Relaxed structures from a DFT study of these cases:
- an N vacancy with added O near the interface of Si3N4 on the polar faces of GaN
- an N vacancy near the interface of Si3N4 on the polar faces of GaN

They can include metastable forms and reference structures, such as a clean host or a free molecule. Learned potentials proposed many of the starting structures, and made any amorphous part.

A periodic cell (Ga75H21N145OSi50, charge +1), relaxed in r2SCAN:
292
Lattice="11.4786 0 0 -0.4415 11.4701 0 -0.2932 -0.2245 23.9293" pbc="T T T"
H 7.208 10.317 0.021
N 10.154 1.231 0.443
N 0.027 6.627 0.546
N 9.179 4.402 0.687
N 1.678 0.434 0.839
N 6.985 1.97 0.791
N 3.833 2.715 0.841
N 0.756 3.564 0.837
N 6.125 4.983 0.762
N 2.159 8.86 0.826
N 10.53 9.636 0.776
N 4.298 11.095 0.789
N 3.05 5.78 0.857
N 8.295 7.356 0.921
N 5.254 8.081 0.885
N 7.406 10.408 1.007
Ga 8.728 2.501 1.245
Ga 10.125 7.841 1.339
Ga 9.222 10.972 1.305
Ga 6.522 0.281 1.448
Ga 0.395 1.679 1.356
Ga 5.685 3.176 1.404
Ga 10.944 4.874 1.415
Ga 4.744 6.265 1.405
Ga 1.778 7.033 1.36
Ga 0.832 10.184 1.377
Ga 3.364 0.904 1.452
Ga 2.576 4.09 1.457
Ga 7.838 5.562 1.454
Ga 6.988 8.617 1.547
Ga 3.908 9.339 1.487
N 0.343 1.749 3.332
N 8.781 2.514 3.262
N 10.954 4.839 3.334
N 1.682 7.096 3.346
N 10.092 7.852 3.303
N 9.205 10.943 3.287
N 6.52 0.207 3.398
N 3.46 0.956 3.403
N 5.642 3.269 3.364
N 2.558 4.011 3.4
N 7.861 5.555 3.374
N 4.802 6.324 3.377
N 3.896 9.37 3.407
N 0.801 10.129 3.355
N 6.987 8.618 3.452
Ga 1.667 0.458 3.973
Ga 10.073 1.246 3.971
Ga 6.999 2.006 3.951
Ga 3.889 2.745 4.015
Ga 0.791 3.52 3.983
Ga 9.197 4.275 3.972
Ga 6.088 5.038 4.012
Ga 3.014 5.814 3.972
Ga -0.064 6.608 4
Ga 8.334 7.341 4.001
Ga 5.216 8.088 4.047
Ga 2.109 8.868 4.009
Ga 10.514 9.653 3.959
Ga 7.439 10.433 3.99
Ga 4.331 11.164 4.041
N 10.067 1.24 5.935
N 6.987 2.001 5.925
N 0.793 3.53 5.94
N 9.197 4.288 5.927
N 3.007 5.816 5.941
N -0.082 6.592 5.95
N 8.319 7.352 5.945
N 10.505 9.657 5.926
N 7.428 10.423 5.944
N 1.668 0.47 5.953
N 3.886 2.76 5.966
N 6.096 5.045 5.957
N 5.21 8.104 5.984
N 2.114 8.885 5.964
N 4.327 11.169 5.986
Ga 6.54 0.223 6.582
Ga 3.437 0.982 6.588
Ga 0.351 1.755 6.583
Ga 8.741 2.509 6.572
Ga 5.655 3.258 6.583
Ga 2.56 4.037 6.587
Ga 10.961 4.802 6.577
Ga 7.864 5.563 6.553
Ga 4.767 6.31 6.594
Ga 1.695 7.091 6.573
Ga 10.079 7.878 6.569
Ga 6.985 8.634 6.564
Ga 3.883 9.383 6.591
Ga 0.788 10.16 6.587
Ga 9.185 10.93 6.572
N 6.521 0.213 8.549
N 3.439 0.991 8.544
N 8.734 2.518 8.528
N 5.647 3.254 8.539
N 10.97 4.812 8.535
N 7.856 5.576 8.495
N 4.768 6.304 8.548
N 1.698 7.096 8.524
N 10.077 7.897 8.521
N 6.974 8.64 8.514
N 3.881 9.374 8.538
N 9.169 10.938 8.534
N 0.35 1.767 8.555
N 2.559 4.037 8.553
N 0.787 10.162 8.585
Ga 9.185 4.318 9.119
Ga -0.074 6.615 9.127
Ga 8.304 7.359 9.11
Ga 5.216 8.095 9.138
Ga 1.683 0.506 9.166
Ga 10.059 1.249 9.167
Ga 6.971 1.996 9.176
Ga 3.881 2.771 9.206
Ga 0.812 3.542 9.224
Ga 6.108 5.031 9.155
Ga 2.997 5.814 9.199
Ga 2.132 8.861 9.159
Ga 10.47 9.678 9.174
Ga 7.407 10.414 9.171
Ga 4.298 11.161 9.161
N 9.185 4.361 11.048
N 8.317 7.385 11.03
N 1.678 0.502 11.148
N 10.041 1.262 11.112
N 6.121 4.998 11.113
N -0.07 6.661 11.055
N 5.215 8.068 11.084
N 7.389 10.41 11.145
N 4.248 11.114 11.103
N 6.975 1.977 11.15
N 3.873 2.771 11.167
N 0.813 3.555 11.228
N 2.982 5.834 11.154
N 2.119 8.869 11.168
N 10.454 9.742 11.22
Ga 0.799 10.179 11.494
Ga 10.948 4.889 11.648
Ga 6.446 0.179 11.714
Ga 8.754 2.586 11.685
Ga 7.853 5.631 11.721
Ga 4.78 6.267 11.713
Ga 10.062 7.894 11.718
Ga 6.978 8.6 11.701
Ga 3.447 0.977 11.843
Ga 0.317 1.753 11.825
Ga 5.646 3.226 11.769
Ga 1.655 7.082 11.826
Ga 3.915 9.313 11.754
Ga 9.076 11.032 11.836
Ga 2.591 4.072 11.926
H 3.55 1.032 13.413
H 0.249 1.504 13.359
N 8.97 2.947 13.539
N 6.102 0.022 13.556
N 10.814 5.213 13.591
N 8.1 5.779 13.638
N 5.017 6.104 13.609
N 10.007 7.837 13.62
N 6.994 8.287 13.594
N 2.957 4.288 13.802
N 1.403 7.191 13.756
N 4.066 8.669 13.775
N 9.039 -0.024 13.911
N 5.584 3.125 13.878
H 0.009 4.546 14.001
H 6.56 3.387 14.07
Si 9.169 4.57 14.084
Si 8.414 7.425 14.153
Si 5.52 7.602 14.209
H 4.27 9.604 14.164
Si -0.217 6.852 14.278
O 1.756 9.738 14.273
H 0.474 2.646 14.442
Si 4.564 4.649 14.367
H 9.337 10.935 14.436
Si 5.663 1.346 14.623
Si 2.473 8.237 14.586
Si 6.973 11.159 14.612
Si 8.873 1.703 14.697
N 0.576 3.378 15.149
N 7.305 1.363 15.289
Si 2.192 3.899 15.274
Si 0.975 10.552 15.402
N 1.58 0.755 15.506
N 9.227 4.299 15.746
N 10.745 10.581 15.698
N 3.392 2.735 15.846
N 4.693 0.457 15.918
N 10.14 1.802 15.884
N 5.722 7.637 15.918
N 8.49 7.86 15.859
N 6.607 10.165 15.928
N -0.373 6.79 16.024
N 4.718 4.836 16.096
Si 10.64 3.433 16.174
N 2.843 7.975 16.248
Si -0.071 0.767 16.278
Si 3.065 1.176 16.29
H 9.059 5.076 16.373
N 1.962 5.244 16.405
Si 7.063 8.583 16.454
Si 9.815 7.573 16.914
Si 5.299 10.854 16.938
Si 4.556 3.343 16.993
Si 4.43 7.898 16.952
N 1.324 9.999 17.013
H 6.458 2.076 17.096
Si 3.456 5.39 17.219
Si 0.51 5.738 17.166
Si -0.348 10.174 17.357
N 4.279 9.557 17.548
N 11.088 4.19 17.614
N 5.711 2.361 17.733
Si 2.557 9.125 17.685
H 6.827 6.028 17.839
N 2.606 1.346 17.926
N -0.142 0.305 18.003
N 10.301 8.896 17.968
N 9.411 6.414 18.095
N 4.106 6.67 18.138
N 6.867 0.111 18.186
N 3.503 3.991 18.203
N 7.098 8.757 18.164
H 2.103 0.585 18.355
N 0.622 6.735 18.602
H 8.729 2.127 18.693
Si 7.938 5.972 18.802
Si 2.686 2.719 18.943
Si 7.383 10.35 18.898
N 9.652 2.19 19.115
Si 10.07 3.869 19.055
Si 5.915 1.262 19.169
N 8.365 4.407 19.343
Si 10.369 0.674 19.428
Si 10.58 6.494 19.384
N 2.145 8.811 19.392
N 8.991 10.659 19.516
Si 6.515 8.11 19.737
Si 10.113 9.276 19.675
Si 4.298 6.251 19.859
N 4.984 -0.091 19.961
N 1.314 3.007 19.971
Si 1.619 7.237 19.976
N 3.84 2.274 20.11
N 10.942 4.956 20.078
N 5.444 4.877 20.181
N 2.581 5.832 20.291
N 7.51 6.843 20.253
N 9.911 7.747 20.335
N 4.911 7.906 20.299
N 6.651 9.74 20.331
N 6.417 2.452 20.384
Si 7.126 4.02 20.448
N 2.152 0.299 20.513
Si 1.136 4.63 20.625
N -0.017 9.872 20.611
Si 1.731 10.043 20.617
Si 3.785 0.721 20.804
Si 4.91 3.344 20.768
Si 4.792 9.718 20.826
N 10.997 0.922 21.138
Si 1.139 1.579 21.061
H -0.374 10.697 21.114
Si 8.702 7.351 21.483
H 0.176 8.215 21.537
N 0.714 7.349 21.579
N 3.148 9.864 21.705
Si 7.272 10.082 21.93
N 8.37 0.273 22.147
N 7.365 4.292 22.182
N 0.777 4.814 22.329
N 8.216 8.731 22.326
N 4.515 3.627 22.417
N 9.552 6.008 22.367
N 5.541 10.14 22.42
H 7.567 0.814 22.492
N 4.084 0.933 22.478
Si 9.805 1.249 22.505
N 1.677 2.287 22.543
N 10.12 3.022 22.52
H 5.495 6.115 22.56
Si -0.16 6.221 22.66
Si 8.97 4.383 22.843
Si 5.785 4.719 22.943
Si 0.379 3.338 23.046
Si 4.059 10.824 22.973
Si 3.428 2.398 23.052
H 1.926 8.633 23.734
H 10.165 9.394 23.684
H 7.947 7.287 23.84
H 4.996 7.912 23.795

A periodic cell (Ga75H21N145OSi50, charge +1), relaxed in r2SCAN:
292
Lattice="11.4786 0 0 -0.4415 11.4701 0 -0.2932 -0.2245 23.9293" pbc="T T T"
H 7.213 10.317 0.027
N 10.158 1.231 0.448
N 0.031 6.627 0.552
N 9.182 4.403 0.693
N 1.682 0.434 0.845
N 6.988 1.97 0.796
N 3.835 2.716 0.848
N 0.759 3.564 0.843
N 6.128 4.984 0.769
N 2.163 8.86 0.832
N 10.535 9.636 0.781
N 4.302 11.095 0.796
N 3.054 5.78 0.863
N 8.299 7.356 0.927
N 5.258 8.081 0.891
N 7.41 10.408 1.012
Ga 8.732 2.501 1.249
Ga 10.129 7.841 1.344
Ga 9.226 10.972 1.309
Ga 0.399 1.68 1.361
Ga 5.688 3.176 1.409
Ga 10.948 4.875 1.421
Ga 4.748 6.265 1.411
Ga 1.782 7.033 1.365
Ga 0.836 10.184 1.382
Ga 6.526 0.281 1.452
Ga 3.367 0.904 1.458
Ga 2.58 4.091 1.462
Ga 7.842 5.562 1.459
Ga 3.912 9.339 1.493
Ga 6.992 8.617 1.552
N 0.348 1.749 3.337
N 8.787 2.513 3.266
N 10.96 4.839 3.339
N 10.098 7.852 3.308
N 9.21 10.943 3.292
N 6.525 0.206 3.402
N 3.465 0.956 3.408
N 5.647 3.269 3.369
N 2.563 4.012 3.405
N 7.867 5.555 3.379
N 4.807 6.324 3.383
N 1.687 7.096 3.352
N 3.902 9.369 3.413
N 0.807 10.129 3.361
N 6.992 8.618 3.457
Ga 1.672 0.458 3.978
Ga 10.079 1.245 3.975
Ga 7.005 2.006 3.954
Ga 3.893 2.746 4.019
Ga 0.797 3.521 3.988
Ga 9.203 4.275 3.975
Ga 6.094 5.038 4.016
Ga 3.019 5.815 3.978
Ga -0.058 6.609 4.006
Ga 8.34 7.341 4.005
Ga 2.114 8.868 4.015
Ga 10.52 9.653 3.963
Ga 7.444 10.432 3.994
Ga 4.337 11.164 4.046
Ga 5.221 8.088 4.052
N 10.075 1.239 5.939
N 6.995 1.999 5.927
N 0.802 3.531 5.946
N 9.206 4.287 5.929
N 3.014 5.817 5.948
N 8.326 7.353 5.948
N 10.512 9.657 5.931
N 7.435 10.422 5.948
N 1.674 0.471 5.958
N 3.89 2.761 5.97
N 6.103 5.045 5.962
N -0.074 6.593 5.956
N 5.216 8.104 5.99
N 2.12 8.885 5.971
N 4.333 11.169 5.991
Ga 6.548 0.221 6.586
Ga 3.443 0.983 6.592
Ga 0.358 1.755 6.588
Ga 8.749 2.508 6.574
Ga 5.662 3.254 6.581
Ga 2.568 4.039 6.595
Ga 10.968 4.801 6.581
Ga 7.874 5.562 6.552
Ga 4.774 6.311 6.6
Ga 1.702 7.091 6.582
Ga 10.085 7.878 6.573
Ga 6.991 8.634 6.568
Ga 3.89 9.383 6.597
Ga 0.795 10.161 6.592
Ga 9.192 10.93 6.576
N 3.446 0.992 8.549
N 8.743 2.516 8.53
N 5.654 3.247 8.535
N 10.98 4.811 8.539
N 7.871 5.575 8.492
N 1.706 7.097 8.535
N 10.084 7.898 8.526
N 6.981 8.638 8.518
N 3.888 9.374 8.545
N 9.177 10.938 8.538
N 6.529 0.21 8.552
N 0.358 1.769 8.56
N 2.569 4.042 8.563
N 4.779 6.303 8.558
N 0.793 10.163 8.59
Ga 9.196 4.315 9.121
Ga 6.125 5.021 9.137
Ga -0.069 6.615 9.13
Ga 8.31 7.358 9.113
Ga 5.224 8.097 9.147
Ga 1.69 0.508 9.17
Ga 10.068 1.248 9.172
Ga 6.981 1.992 9.176
Ga 3.889 2.772 9.21
Ga 0.822 3.543 9.231
Ga 3.006 5.819 9.213
Ga 2.139 8.863 9.168
Ga 10.477 9.678 9.178
Ga 7.415 10.411 9.176
Ga 4.305 11.162 9.163
N 9.2 4.353 11.05
N 8.32 7.381 11.033
N 10.051 1.259 11.118
N 6.988 1.969 11.148
N 6.157 4.968 11.088
N -0.073 6.66 11.058
N 5.22 8.067 11.094
N 7.399 10.404 11.15
N 4.256 11.125 11.106
N 1.685 0.506 11.151
N 3.882 2.776 11.171
N 0.826 3.559 11.235
N 3 5.849 11.178
N 2.124 8.876 11.175
N 10.46 9.741 11.224
Ga 0.803 10.183 11.496
Ga 6.458 0.176 11.719
Ga 8.763 2.58 11.689
Ga 10.955 4.886 11.656
Ga 7.872 5.623 11.722
Ga 4.84 6.226 11.684
Ga 10.06 7.896 11.724
Ga 6.981 8.597 11.709
Ga 0.326 1.755 11.831
Ga 5.66 3.21 11.77
Ga 1.638 7.093 11.833
Ga 3.923 9.342 11.771
Ga 9.083 11.03 11.845
Ga 3.451 0.983 11.851
Ga 2.603 4.078 11.938
H 3.711 7.481 13.14
H 3.544 1.037 13.419
H 0.259 1.509 13.364
N 8.965 2.938 13.545
N 6.118 0.015 13.554
N 10.807 5.209 13.595
N 8.11 5.773 13.637
N 5.141 6.01 13.591
N 9.99 7.843 13.625
N 3.943 8.342 13.646
N 6.982 8.276 13.602
N 2.971 4.3 13.813
N 1.358 7.205 13.771
N 9.047 -0.035 13.915
N 5.59 3.086 13.885
H 0.01 4.552 14.009
H 6.568 3.35 14.071
Si 9.167 4.56 14.089
Si 8.405 7.418 14.158
Si 5.538 7.541 14.221
Si -0.245 6.85 14.286
O 1.776 9.756 14.293
H 0.482 2.653 14.449
Si 4.592 4.608 14.374
H 9.346 10.927 14.442
Si 5.672 1.324 14.627
Si 2.428 8.242 14.623
Si 6.977 11.142 14.614
Si 8.874 1.692 14.703
N 0.581 3.388 15.154
N 7.312 1.345 15.3
Si 2.198 3.908 15.281
Si 0.983 10.565 15.416
N 1.581 0.767 15.516
N 10.751 10.585 15.703
N 9.226 4.296 15.752
N 4.698 0.465 15.928
N 10.146 1.804 15.885
N 3.394 2.742 15.854
N 5.704 7.639 15.921
N 8.48 7.848 15.866
N 6.614 10.161 15.939
N -0.384 6.788 16.033
N 4.73 4.83 16.104
Si 10.643 3.436 16.178
Si -0.07 0.771 16.287
Si 3.071 1.181 16.296
N 2.829 7.99 16.271
H 9.058 5.076 16.375
N 1.968 5.253 16.412
Si 7.056 8.579 16.46
Si 9.807 7.571 16.923
Si 5.3 10.853 16.938
Si 4.561 3.341 17.004
Si 4.418 7.905 16.961
N 1.324 10.013 17.03
H 6.459 2.07 17.103
Si 3.464 5.387 17.226
Si 0.511 5.741 17.173
Si -0.351 10.176 17.364
N 11.09 4.192 17.619
N 4.279 9.562 17.562
N 5.717 2.36 17.744
Si 2.555 9.139 17.702
H 6.824 6.026 17.849
N 2.612 1.348 17.933
N -0.146 0.306 18.009
N 10.296 8.897 17.971
N 9.408 6.413 18.105
N 4.109 6.67 18.143
N 6.867 0.108 18.192
N 3.507 3.991 18.211
N 7.093 8.751 18.17
H 2.11 0.584 18.36
N 0.62 6.738 18.609
H 8.73 2.128 18.694
Si 7.935 5.97 18.812
Si 7.381 10.346 18.903
Si 2.686 2.719 18.951
N 9.65 2.191 19.121
Si 10.07 3.87 19.06
Si 5.92 1.258 19.176
Si 10.365 0.674 19.434
N 8.364 4.406 19.351
Si 10.579 6.494 19.391
N 2.144 8.813 19.403
N 8.989 10.658 19.522
Si 6.513 8.108 19.745
Si 10.111 9.276 19.681
Si 4.297 6.25 19.865
N 4.984 -0.089 19.969
N 1.312 3.007 19.975
Si 1.618 7.238 19.983
N 3.834 2.277 20.124
N 10.942 4.956 20.084
N 5.444 4.877 20.188
N 2.579 5.832 20.296
N 7.509 6.842 20.263
N 9.91 7.748 20.341
N 4.908 7.905 20.308
N 6.65 9.738 20.337
N 6.416 2.45 20.393
N 2.152 0.299 20.52
Si 7.127 4.017 20.455
Si 1.135 4.629 20.63
N -0.019 9.873 20.618
Si 1.73 10.044 20.628
Si 3.785 0.723 20.812
Si 4.91 3.344 20.776
Si 4.791 9.718 20.833
N 10.996 0.922 21.143
Si 1.138 1.58 21.066
H -0.376 10.699 21.119
Si 8.702 7.352 21.49
H 0.175 8.215 21.543
N 0.714 7.35 21.586
N 3.148 9.865 21.714
Si 7.272 10.082 21.936
N 8.37 0.274 22.152
N 7.367 4.291 22.189
N 0.778 4.814 22.335
N 8.217 8.732 22.333
N 4.517 3.628 22.425
N 9.553 6.009 22.374
N 5.542 10.14 22.426
H 7.567 0.816 22.494
N 4.085 0.933 22.486
Si 9.806 1.25 22.51
N 1.678 2.287 22.548
N 10.122 3.022 22.526
H 5.497 6.116 22.567
Si -0.159 6.222 22.666
Si 8.972 4.383 22.848
Si 5.787 4.719 22.949
Si 4.061 10.825 22.98
Si 3.429 2.398 23.058
Si 0.381 3.338 23.052
H 1.931 8.633 23.74
H 10.17 9.394 23.689
H 7.951 7.288 23.846
H 5 7.912 23.8

A periodic cell (Ga75H21N145OSi50, charge -1), relaxed in r2SCAN:
292
Lattice="11.4786 0 0 -0.4415 11.4701 0 -0.2932 -0.2245 23.9293" pbc="T T T"
H 7.184 10.333 0.024
N 10.162 1.227 0.447
N 0.032 6.619 0.555
N 9.185 4.398 0.688
N 1.686 0.434 0.845
N 6.992 1.971 0.795
N 3.841 2.718 0.843
N 0.762 3.558 0.842
N 6.132 4.984 0.757
N 2.165 8.86 0.823
N 10.535 9.633 0.772
N 4.313 11.097 0.8
N 3.056 5.781 0.857
N 8.298 7.356 0.918
N 5.258 8.081 0.881
N 7.409 10.41 1.007
Ga 8.738 2.5 1.242
Ga 10.129 7.837 1.335
Ga 9.225 10.972 1.298
Ga 3.373 0.906 1.45
Ga 0.398 1.677 1.358
Ga 5.692 3.179 1.403
Ga 10.95 4.871 1.415
Ga 7.845 5.561 1.449
Ga 4.752 6.264 1.402
Ga 1.783 7.032 1.357
Ga 0.836 10.182 1.372
Ga 6.529 0.286 1.458
Ga 2.581 4.09 1.454
Ga 6.992 8.619 1.542
Ga 3.914 9.341 1.485
N 0.343 1.757 3.33
N 8.78 2.523 3.261
N 10.954 4.845 3.333
N 1.684 7.101 3.341
N 10.09 7.856 3.299
N 0.801 10.133 3.348
N 9.204 10.949 3.28
N 6.522 0.217 3.402
N 3.464 0.965 3.399
N 5.645 3.278 3.363
N 2.56 4.021 3.397
N 7.861 5.561 3.371
N 4.804 6.331 3.375
N 6.986 8.624 3.447
N 3.899 9.375 3.403
Ga 1.668 0.464 3.967
Ga 10.072 1.253 3.967
Ga 7 2.016 3.958
Ga 3.89 2.755 4.016
Ga 0.792 3.53 3.984
Ga 9.197 4.284 3.977
Ga 6.089 5.047 4.019
Ga 3.015 5.823 3.978
Ga -0.063 6.615 4
Ga 8.332 7.347 4.004
Ga 2.11 8.873 4.007
Ga 10.513 9.658 3.955
Ga 7.438 10.437 3.991
Ga 4.332 11.17 4.042
Ga 5.216 8.095 4.052
N 1.665 0.487 5.936
N 10.059 1.255 5.921
N 6.983 2.015 5.927
N 0.791 3.551 5.934
N 9.192 4.304 5.928
N 3.005 5.835 5.943
N -0.083 6.607 5.942
N 8.309 7.363 5.942
N 10.496 9.667 5.911
N 7.419 10.431 5.939
N 3.884 2.779 5.962
N 6.09 5.061 5.962
N 5.204 8.116 5.986
N 2.113 8.896 5.951
N 4.325 11.18 5.979
Ga 6.536 0.235 6.591
Ga 3.435 0.997 6.583
Ga 0.344 1.772 6.573
Ga 8.738 2.523 6.581
Ga 5.651 3.274 6.595
Ga 2.558 4.056 6.596
Ga 10.957 4.821 6.585
Ga 7.858 5.577 6.568
Ga 4.76 6.328 6.615
Ga 1.69 7.111 6.587
Ga 10.072 7.887 6.569
Ga 6.977 8.647 6.579
Ga 3.875 9.397 6.601
Ga 0.783 10.173 6.578
Ga 9.178 10.945 6.566
N 6.516 0.232 8.55
N 3.44 1.015 8.521
N 0.335 1.798 8.523
N 8.728 2.539 8.531
N 5.641 3.277 8.545
N 10.961 4.841 8.535
N 7.843 5.591 8.505
N 1.688 7.127 8.529
N 10.06 7.902 8.505
N 6.959 8.656 8.525
N 3.866 9.396 8.538
N 0.773 10.181 8.536
N 9.153 10.961 8.508
N 2.556 4.067 8.553
N 4.756 6.329 8.567
Ga 1.67 0.523 9.137
Ga 9.181 4.338 9.136
Ga 8.293 7.377 9.131
Ga 10.058 1.262 9.166
Ga 6.966 2.014 9.19
Ga 3.87 2.789 9.213
Ga 0.804 3.566 9.222
Ga 6.095 5.052 9.181
Ga 2.976 5.848 9.229
Ga -0.08 6.645 9.151
Ga 5.194 8.126 9.171
Ga 2.106 8.904 9.193
Ga 10.46 9.693 9.156
Ga 7.404 10.432 9.185
Ga 4.287 11.182 9.169
N 1.666 0.555 11.043
N 8.289 7.392 11.047
N 10.043 1.272 11.106
N 9.184 4.379 11.062
N 6.101 5.022 11.136
N -0.074 6.698 11.076
N 5.183 8.107 11.117
N 10.406 9.734 11.098
N 4.245 11.145 11.102
N 6.974 1.999 11.156
N 3.866 2.8 11.166
N 0.808 3.601 11.201
N 2.956 5.88 11.183
N 2.092 8.929 11.158
N 7.38 10.428 11.152
Ga 0.737 10.244 11.613
Ga 6.439 0.197 11.726
Ga 8.765 2.592 11.697
Ga 10.953 4.924 11.667
Ga 7.843 5.64 11.749
Ga 4.758 6.3 11.741
Ga 10.045 7.94 11.72
Ga 6.957 8.62 11.727
Ga 3.397 0.992 11.811
Ga 0.342 1.772 11.796
Ga 5.636 3.237 11.787
Ga 3.866 9.357 11.801
Ga 9.108 11.018 11.821
Ga 2.577 4.101 11.931
Ga 1.644 7.174 11.886
H 0.285 1.672 13.328
O 0.372 10.546 13.328
H 3.487 1 13.379
N 8.986 2.941 13.548
N 6.115 0.03 13.57
N 10.832 5.242 13.611
N 4.972 6.151 13.637
N 9.951 7.838 13.62
N 6.947 8.285 13.617
N 8.087 5.756 13.668
N 2.96 4.281 13.809
N 1.359 7.381 13.808
N 9.053 -0.047 13.911
N 5.593 3.135 13.881
N 3.97 8.807 13.853
H 0.028 4.578 14.03
H 6.569 3.396 14.074
Si 9.187 4.563 14.104
Si 8.375 7.415 14.173
Si 5.436 7.662 14.243
H 4.269 9.73 14.207
Si -0.234 6.912 14.294
H 0.502 2.63 14.439
Si 4.56 4.665 14.372
H 9.354 10.894 14.412
Si 6.99 11.149 14.624
Si 5.68 1.338 14.659
Si 8.911 1.68 14.7
Si 2.308 8.501 14.788
Si 0.861 10.473 14.845
N 0.598 3.363 15.15
N 7.333 1.355 15.301
Si 2.215 3.856 15.285
N 1.592 0.64 15.441
N 3.387 2.651 15.839
N 9.264 4.258 15.761
N 10.819 10.44 15.757
N 4.715 0.413 15.939
N 10.196 1.739 15.858
N 5.692 7.643 15.943
N 8.484 7.838 15.882
N 6.627 10.153 15.943
N -0.366 6.795 16.04
N 4.713 4.783 16.1
Si -0.022 0.647 16.241
Si 10.68 3.373 16.181
Si 3.02 1.063 16.286
H 9.123 5.035 16.394
N 1.984 5.224 16.409
N 2.81 8.009 16.381
Si 7.061 8.565 16.47
Si 9.843 7.609 16.93
Si 4.531 3.276 16.985
Si 4.414 7.893 17.003
Si 5.321 10.826 16.962
H 6.468 2.057 17.109
Si 3.477 5.361 17.231
Si 0.532 5.731 17.166
Si -0.131 10.151 17.389
N 1.506 10.244 17.408
N -0.371 4.168 17.618
N 4.365 9.526 17.646
N 5.716 2.332 17.744
H 6.852 6.026 17.849
Si 2.613 9.173 17.819
N 2.592 1.348 17.923
N -0.156 0.294 17.98
N 10.416 8.887 17.983
N 9.439 6.422 18.102
N 6.908 0.095 18.206
N 3.51 3.959 18.206
N 4.146 6.623 18.164
N 7.14 8.734 18.182
H 2.178 0.525 18.346
N 0.666 6.696 18.631
H 8.745 2.113 18.701
Si 7.971 5.968 18.802
Si 2.679 2.695 18.942
Si 7.423 10.327 18.912
N 9.66 2.177 19.138
Si 10.092 3.852 19.053
Si 5.947 1.235 19.172
N 8.38 4.396 19.339
Si 10.397 0.651 19.387
Si 10.61 6.486 19.386
N 2.249 8.726 19.522
N 9.023 10.631 19.536
Si 6.539 8.092 19.746
Si 10.169 9.263 19.662
Si 4.319 6.227 19.875
N 5.009 -0.1 19.985
N 1.313 2.98 19.984
Si 1.658 7.189 20.02
N 3.828 2.267 20.132
N 10.95 4.939 20.09
N 5.467 4.857 20.195
N 2.608 5.778 20.331
N 7.538 6.825 20.263
N 9.942 7.738 20.345
N 4.946 7.877 20.335
N 6.673 9.721 20.344
N 6.428 2.437 20.388
Si 7.138 4.009 20.439
N 2.179 0.27 20.55
Si 1.146 4.601 20.631
N 0.019 9.844 20.643
Si 1.764 10.007 20.643
Si 3.804 0.713 20.817
Si 4.921 3.324 20.766
Si 4.816 9.698 20.846
N 11.013 0.902 21.143
Si 1.154 1.55 21.066
H -0.341 10.679 21.125
Si 8.729 7.341 21.481
N 0.735 7.318 21.616
H 0.212 8.194 21.556
N 3.185 9.855 21.751
Si 7.301 10.063 21.935
N 8.391 0.256 22.155
N 7.379 4.276 22.181
N 0.784 4.793 22.34
N 8.237 8.71 22.344
N 4.53 3.62 22.42
N 9.564 5.993 22.378
N 5.577 10.134 22.441
H 7.588 0.793 22.502
N 4.115 0.933 22.492
Si 9.827 1.234 22.486
N 10.129 3.007 22.527
N 1.689 2.27 22.552
H 5.514 6.11 22.558
Si -0.151 6.201 22.665
Si 8.981 4.371 22.839
Si 5.8 4.711 22.932
Si 3.44 2.393 23.05
Si 0.388 3.319 23.048
Si 4.091 10.823 22.982
H 1.936 8.632 23.73
H 10.165 9.387 23.68
H 7.953 7.297 23.836
H 5 7.914 23.79
